First-principles data

rev-vdW-DF2 predicts that H2 on N(CH3)2/Mo(110) at a precoverage of 2.7 N(CH3)2/nm² (cell cross-section 1.12 nm^2) (remark: an adsorbed state may be short-lived) has an adsorbate net charge from Bader charge analysis of -0.21 e, a ΔWF on adsorption of -0.06 eV and a maximum harmonic vibrational wavenumber of the adsorbate of 2267 cm⁻¹.
r2SCAN+rVV10 gives WF6 adsorbed on Ru(0001), with a full layer of H in fcc hollows (coverage 0.99 per nm², intact) a Q_Bader(adsorbate), net of -0.15 e and an adsorbate-induced work-function shift, Δφ of 0.34 eV.
rev-vdW-DF2 gives SiH3SiHSiH3 on Ni/Si-terminated NiSi(111) with preadsorbed Cp (1.9 nm⁻²) (cell cross-section 1.54 nm^2) an adsorbate net charge from Bader charge analysis of -0.15 e, a ΔWF on adsorption of 0.37 eV and a maximum harmonic vibrational wavenumber of the adsorbate of 2142 cm⁻¹.
rev-vdW-DF2 gives AlH(ads) on W(110) an adsorbate net charge from Bader charge analysis of 0.25 e, a work function change upon adsorption at one adsorbate per 1.14 nm² of -0.29 eV and a maximum harmonic vibrational wavenumber of the adsorbate of 1343 cm⁻¹.
r2SCAN+rVV10 gives HCOOH adsorbed on hydroxylated wurtzite ZnO(10-10), with 3.0 terminal OH, 3.0 bridging OH and 3.0 H2O per nm² (coverage 0.75 per nm², intact) (remark: at best metastable, as a reacted form is lower in r2SCAN+rVV10) a Q_Bader(adsorbate), net of -0.05 e and an adsorption-induced vacuum level shift of 0.06 eV.
rev-vdW-DF2 predicts that Ti(N(CH3)2)3(NH3)Cp adsorbed on N/Ti-terminated TiN(100) has an adsorbate net charge from Bader charge analysis of -0.64 e, a work function change upon adsorption at one adsorbate per 1.34 nm² of 0.71 eV and a maximum harmonic vibrational wavenumber of the adsorbate of 3392 cm⁻¹.
rev-vdW-DF2 predicts that CCHCHCHCCH2CH2CO(ads) on Rh(111) has an adsorbate net charge from Bader charge analysis of -0.71 e, a work function change upon adsorption at one adsorbate per 1.01 nm² of -1.07 eV and a maximum harmonic vibrational wavenumber of the adsorbate of 3058 cm⁻¹.
r2SCAN+rVV10 predicts that SiMe3Cl adsorbed on dried amorphous SiO2, with strained, exposed Si and 1.4 free OH per nm² (molecular adsorption, coverage 0.69 nm⁻²) (remark: one small patch, and a learned potential made the glass; the surface is metastable, as it has a lower form) has a Q_Bader(adsorbate), net of 0.03 e and an adsorption-induced vacuum level shift of -0.01 eV.
r2SCAN+rVV10 predicts that SiH4 on freestanding 1L-MoS2 (molecular adsorption, coverage 0.72 nm⁻²) has a Q_Bader(adsorbate), net of 0.00 e and an adsorption-induced vacuum level shift of 0.00 eV.
r2SCAN+rVV10 predicts that SiH3(NMe2) adsorbed on hydroxylated bixbyite Y2O3(111), with 3.1 bridging OH per nm² (molecular adsorption, coverage 0.52 nm⁻²) has a Q_Bader(adsorbate), net of 0.02 e and an adsorption-induced vacuum level shift of 0.31 eV.
r2SCAN+rVV10 predicts that SiMe3(NMe2) adsorbed on bare bixbyite In2O3(111) (molecular adsorption, coverage 0.56 nm⁻²) has a Q_Bader(adsorbate), net of 0.09 e and an adsorption-induced vacuum level shift of -0.60 eV.
rev-vdW-DF2 predicts that Ti(CH3CH(CH2)CH3)(N(CH3)2)2Cl adsorbed on Al-terminated γ-TiAl(110) has an adsorbate net charge from Bader charge analysis of -1.78 e, a work function change upon adsorption at one adsorbate per 1.83 nm² of -0.47 eV and a maximum harmonic vibrational wavenumber of the adsorbate of 3029 cm⁻¹.
rev-vdW-DF2 predicts that the CHNH–TiSi2(131) adsorption system (Strukturbericht C54 substrate, Si/Ti termination, Miller indices in the a < b < c setting) has an adsorbate net charge from Bader charge analysis of -1.51 e, a work function change upon adsorption at one adsorbate per 1.11 nm² of -0.40 eV and a maximum harmonic vibrational wavenumber of the adsorbate of 3379 cm⁻¹.
r2SCAN+rVV10 predicts that OH on θ = 0.25 ML O (fcc hollows, 2×2) on Ir(111) (molecular adsorption, coverage 0.98 nm⁻²) has a Q_Bader(adsorbate), net of -0.40 e, an adsorbate-induced work-function shift, Δφ of 0.04 eV and an absolute value of the Hirshfeld magnetic moment on the adsorbate of 0.00 Bohr magnetons.
rev-vdW-DF2 gives adsorbed CH3N(C)CH2CH2NCH3 on Al/Ni-terminated NiAl(110) an adsorbate net charge from Bader charge analysis of -1.52 e, a work function change upon adsorption at one adsorbate per 0.94 nm² of -1.32 eV and a maximum harmonic vibrational wavenumber of the adsorbate of 3028 cm⁻¹.
rev-vdW-DF2 predicts that MoO(HCl)(NH)Cl2/β-Mo2N(001) (mixed Mo/N termination) (remark: some starts fell apart, so it may be short-lived) has an adsorbate net charge from Bader charge analysis of -1.46 e, a work function change upon adsorption at one adsorbate per 1.08 nm² of -0.23 eV and a maximum harmonic vibrational wavenumber of the adsorbate of 3389 cm⁻¹.
rev-vdW-DF2 gives the SiI2N(C(CH3)(NCH3))(CH3) adsorbate on Si-terminated CoSi2(111) an adsorbate net charge from Bader charge analysis of -0.33 e, a work function change upon adsorption at one adsorbate per 1.12 nm² of -0.88 eV and a maximum harmonic vibrational wavenumber of the adsorbate of 3081 cm⁻¹.
r2SCAN+rVV10 predicts that octafluorocyclobutane adsorbed on amorphous HfO2 with 6.7 OH per nm² (molecular adsorption, coverage 0.84 nm⁻²) (remark: one small patch, and a learned potential made the glass) has a Q_Bader(adsorbate), net of -0.05 e and an adsorption-induced vacuum level shift of -0.10 eV.
r2SCAN+rVV10 predicts that SF4/α-Al2O3(0001) (clean surface) (molecular adsorption, coverage 0.73 nm⁻²) (remark: partly dissociated, with a bond stretched by over 18%; at best metastable, as a reacted form is lower in r2SCAN+rVV10) has a Q_Bader(adsorbate), net of -0.33 e and an adsorption-induced vacuum level shift of 0.01 eV.
r2SCAN+rVV10 predicts that HfCl4 adsorbed on Cu(100), with half a layer of Cl in fourfold hollows (c(2×2)) (molecular adsorption, coverage 0.99 nm⁻²) has a Q_Bader(adsorbate), net of 0.00 e and an adsorbate-induced work-function shift, Δφ of 0.17 eV.
rev-vdW-DF2 predicts that Co(CO) adsorbed on Co/Si-terminated CoSi(100) precovered with 9.4 SiCl per nm² (1.17 nm² cell) (remark: the layer rearranges into a higher form than its reference, and a lower one may exist) has an adsorbate net charge from Bader charge analysis of -0.51 e, a ΔWF on adsorption of -0.21 eV and a maximum harmonic vibrational wavenumber of the adsorbate of 1960 cm⁻¹.
rev-vdW-DF2 predicts that Sc(Me-amd) adsorbed on Al/Sc-terminated Al3Sc(111) (Me-amd: N,N'-dimethylacetamidinate) has an adsorbate net charge from Bader charge analysis of 0.85 e, a work function change upon adsorption at one adsorbate per 1.16 nm² of -0.96 eV and a maximum harmonic vibrational wavenumber of the adsorbate of 3055 cm⁻¹.
rev-vdW-DF2 predicts that atomic Cl adsorbed on Si-terminated tetragonal MoSi2(112) precovered with 8.1 Cl per nm² (cell cross-section 1.24 nm^2) (remark: the surface itself rearranges; the layer has a lower arrangement that the search missed; may include a further rebuilding of the surface) has an adsorbate net charge from Bader charge analysis of -0.69 e, a ΔWF on adsorption of -0.08 eV and a maximum harmonic vibrational wavenumber of the adsorbate of 308 cm⁻¹.
r2SCAN+rVV10 predicts that trisilylamine adsorbed on bare rutile SnO2(110) (molecular adsorption, coverage 0.78 nm⁻²) (remark: at best metastable, as a reacted form is lower in r2SCAN+rVV10) has a Q_Bader(adsorbate), net of 0.35 e and an adsorption-induced vacuum level shift of -0.57 eV.
rev-vdW-DF2 predicts that AlHF adsorbed on Al/Rh-terminated RhAl(110) (remark: a bond is so stretched that an adsorbate may be little more than its pieces) has an adsorbate net charge from Bader charge analysis of 0.82 e, a work function change upon adsorption at one adsorbate per 1.01 nm² of 0.36 eV and a maximum harmonic vibrational wavenumber of the adsorbate of 1761 cm⁻¹.
rev-vdW-DF2 predicts that Ti(cyclo[CCHCHCHCH]) adsorbed on Al-terminated Al3Ti(110) has an adsorbate net charge from Bader charge analysis of -0.28 e, a work function change upon adsorption at one adsorbate per 1.4 nm² of -0.12 eV and a maximum harmonic vibrational wavenumber of the adsorbate of 3133 cm⁻¹.